DFT results

Within r2SCAN+rVV10, LiPO3 (Cc) is found to have a formation energy of -2.46 eV per atom. In the lab, LiPO3 (monoclinic, P2/c) shows a formation enthalpy of -1254.8 kJ/mol (298 K). BaAuBe (P6_3/mmc) was studied in r2SCAN+rVV10, where its formation energy equals -0.25 eV per atom. Within DFT-r2SCAN, Na2SrAgH5 (I4/mcm) is found to have a formation energy of -0.33 eV per atom. Within r2SCAN+rVV10, RbSnBr3 (Cmc2_1) is found to have a formation energy of -1.31 eV per atom. Zn2PtCl8 (P-3) was studied in rev-vdW-DF2, where its formation energy equals -0.85 eV per atom. Sc2MgZrAs4 (R3m) was studied in DFT-r2SCAN, where its formation energy equals -1.27 eV per atom. La3Ta2N6 (C2/m) was studied in DFT-r2SCAN, where its formation energy equals -1.20 eV per atom. Within r2SCAN+rVV10, LiSb2AsO8 (Cmmm) is found to have a formation energy of -1.59 eV per atom. PrMgSn (Pnma) was studied in DFT-r2SCAN, where its formation energy equals -0.68 eV per atom. Within DFT-r2SCAN, Ba4O3Cl2 (P-3m1) is found to have a formation energy of -2.79 eV per atom. Within DFT-r2SCAN, NdBO3 (P2_1/m) is found to have a formation energy of -3.28 eV per atom. Na2Ta3Se6 (P-62m) was studied in DFT-PBE, where its formation energy equals -0.94 eV per atom. hexagonal beta-CuSCN was studied in r2SCAN+rVV10, where its formation energy equals 0.14 eV per atom. anti-NiAs-type RhB was studied in DFT-r2SCAN, where its formation energy equals -0.43 eV per atom. Within DFT-r2SCAN, Ruddlesden–Popper Sr3Ti2O7 is found to have a formation energy of -3.40 eV per atom. Within r2SCAN+rVV10, alpha-Ta5Si3 (I4/mcm) is found to have a formation energy of -0.68 eV per atom. In experiments on it, the formation enthalpy is -335 kJ/mol (298 K). Ti4Re3HgBi (I4mm) was studied in r2SCAN+rVV10, where its formation energy equals -0.30 eV per atom. Within DFT-r2SCAN, Cu2Zn2S3 (P-6m2) is found to have a formation energy of -0.55 eV per atom. CsLaO2 (P63/mmc) was studied in r2SCAN+rVV10, where its formation energy equals -2.87 eV per atom. Th2Ge2Te (I4/mmm) was studied in r2SCAN+rVV10, where its formation energy equals -0.88 eV per atom. Within DFT-r2SCAN, AlRh3V4O16 (C2/m) is found to have a formation energy of -2.10 eV per atom. Within DFT-r2SCAN, Eu2NBr (R-3m) is found to have a formation energy of -1.61 eV per atom. Hf2Pd (I4/mmm) was studied in r2SCAN+rVV10, where its formation energy equals -0.52 eV per atom. MnOs (Pm-3m) was studied in DFT-r2SCAN, where its formation energy equals -0.05 eV per atom. Within r2SCAN+rVV10, K4GeSe4 (P-43n) is found to have a formation energy of -1.19 eV per atom. Within DFT-PBE, KAuSn3 (I4mm) is found to have a formation energy of -0.27 eV per atom. Within DFT-r2SCAN, HgBe12S13 (R3) is found to have a formation energy of -1.12 eV per atom. B2 ThSb was studied in DFT-r2SCAN, where its formation energy equals -0.93 eV per atom. LiLuO2 (I4_1/amd) was studied in DFT-r2SCAN, where its formation energy equals -3.17 eV per atom. Within DFT-r2SCAN, hexagonal close-packed Ti is found to have a formation energy of 0.02 eV per atom. Within DFT-r2SCAN, BaPbGaF7 (C2/m) is found to have a formation energy of -3.19 eV per atom. Within DFT-r2SCAN, Pr2ZnTiO6 (R-3) is found to have a formation energy of -3.21 eV per atom.